Calculated properties

clean (0001) facet of Ru, TiCl4 adsorbed on a full inhibitor layer of butanethiol (bound by BuSH → C4H9S* + ½ H2; 5.7 per nm²), less one molecule per cell,, 1.57 nm² supercell, gas pressure 10 Pa by transition-state theory on r2SCAN+rVV10 (remark: not checked against measurements; each molecule is taken to wait as the bound ion; it binds more strongly between the inhibitors; the adsorbed precursor is ionized, so this holds only at about one per cell; with estimated vibrations) => log₁₀ of the equilibrium fractional surface coverage of the undissociated molecule at 250 °C, reactions excluded -2.7
a-Al<sub>2</sub>O<sub>3</sub> slab with 7.2 surface OH per nm², H2 adsorbed on a full inhibitor layer of pivalic acid (bound by tBuCOOH + OH* → C5H9O2* + H2O; 3.6 per nm²), 1.11 nm² supercell, gas pressure 10 Pa by transition-state theory on r2SCAN+rVV10 (remark: this method missed its lab check on layers' densities and losses; one patch of a glass that a learned potential made; the slab has a lower form) => log₁₀ of the equilibrium fractional surface coverage of the undissociated molecule at 250 °C, reactions excluded -7.2
w-CoO(0001) with a bridging OH density of 5.7 × 10¹⁴ cm⁻² (Co native oxide model), bis(ethylcyclopentadienyl)ruthenium adsorbed, 1.40 nm² supercell, gas pressure 10 Pa by transition-state theory on optB88-vdW//r2SCAN+rVV10 (remark: not checked against measurements; this method nearly closes the oxide's gap) => log₁₀ of the equilibrium fractional surface coverage of the undissociated molecule at 250 °C, reactions excluded -3.6
amorphous Si<sub>3</sub>N<sub>4</sub> with surface densities of 4.3 NH<sub>2</sub> and 4.3 NH per nm², (ethylcyclopentadienyl)(pyrrolyl)ruthenium adsorbed, 1.16 nm² supercell, gas pressure 10 Pa by transition-state theory on r2SCAN+rVV10 (remark: not checked against measurements; one patch of a glass that a learned potential made; the slab has a lower form) => log₁₀ of the equilibrium fractional surface coverage of the undissociated molecule at 250 °C, reactions excluded -5.8
clean (110) facet of Mo, MoO2Cl2 adsorbed on a full inhibitor layer of trichloro(propyl)silane (bound by Si(nPr)Cl3 → SiC3H7* + 3 Cl*; 2.0 per nm²), 1.54 nm² supercell, gas pressure 10 Pa by transition-state theory on r2SCAN+rVV10 (remark: not checked against measurements; it binds more strongly between the inhibitors; rates may be too high at low temperature; with estimated vibrations) => log₁₀ of the equilibrium fractional surface coverage of the undissociated molecule at 400 °C, reactions excluded -8.8
a-SiO<sub>2</sub> slab with 4.1 surface OH per nm², bis(cyclopentadienyl)dimethylhafnium adsorbed on a full inhibitor layer of acetic acid (bound by AcOH + OH* → C2H3O2* + H2O; 3.4 per nm²), less one molecule per cell,, 1.45 nm² supercell, gas pressure 10 Pa by transition-state theory on optB88-vdW//r2SCAN+rVV10 (remark: not checked against measurements; one patch of a glass that a learned potential made; the slab has a lower form; with estimated vibrations) => log₁₀ of the equilibrium fractional surface coverage of the undissociated molecule at 250 °C, reactions excluded -5.0
TiN(111), with a full layer of O in the places of the next N, and H on one O in three, trimethylaluminium adsorbed, 0.93 nm² cell, gas at 10 Pa by transition-state theory on optB88-vdW//r2SCAN+rVV10 (remark: not checked against measurements) => log₁₀ of the equilibrium fractional surface coverage of the undissociated molecule at 250 °C, reactions excluded -0.5
bare Co(0001), MoO2Cl2 adsorbed, 0.84 nm² cell, gas at 10 Pa by transition-state theory on rev-vdW-DF2//r2SCAN+rVV10 (remark: this method missed its lab check on desorption) => log₁₀ of the equilibrium fractional surface coverage of the undissociated molecule at 250 °C, reactions excluded 0.0
clean (110) facet of W, MoCl5 adsorbed on a full inhibitor layer of dichlorodimethylsilane (bound by SiMe2Cl2 → SiC2H6* + 2 Cl*; 2.0 per nm²), 1.48 nm² supercell, gas pressure 10 Pa by transition-state theory on r2SCAN+rVV10 (remark: not checked against measurements; the inhibitors move aside, over an unknown barrier; with estimated vibrations) => log₁₀ of the equilibrium fractional surface coverage of the undissociated molecule at 400 °C, reactions excluded 0.0
Cu<sub>2</sub>O(100) with a bridging OH density of 5.6 nm⁻², as a model of the native oxide on Cu, H2O adsorbed on a full inhibitor layer of 3-hexyne (bound by hexyne + H* → C6H11*; 2.8 per nm²), 1.43 nm² supercell, gas pressure 10 Pa by transition-state theory on optB88-vdW//r2SCAN+rVV10 (remark: r2SCAN+rVV10 missed its lab check on layers' densities and losses) => log₁₀ of the equilibrium fractional surface coverage of the undissociated molecule at 250 °C, reactions excluded -7.1
amorphous HfO2 with 6.7 OH per nm², Hf(NO3)4 adsorbed, 1.19 nm² cell, gas at 10 Pa by transition-state theory on HSE06-D3(BJ)//r2SCAN+rVV10 (remark: not checked against measurements; a lower, reacted state exists; one patch of a glass that a learned potential made) => log₁₀ of the equilibrium fractional surface coverage of the undissociated molecule at 250 °C, reactions excluded 0.0
hydroxylated monoclinic ZrO2(-111), with 4.5 bridging OH per nm², bis(ethylcyclopentadienyl)ruthenium adsorbed on a full inhibitor layer of bis(dimethylamino)dimethylsilane (bound by SiMe2(NMe2)2 + H* → SiC4H12N* + C2H7N; 2.3 per nm²), 1.33 nm² cell, gas at 10 Pa by transition-state theory on ωB97M-V//r2SCAN+rVV10 (remark: not checked against measurements; the reference layer relaxed to a lower form; with estimated vibrations) => log₁₀ of the equilibrium fractional surface coverage of the undissociated molecule at 250 °C, reactions excluded -8.8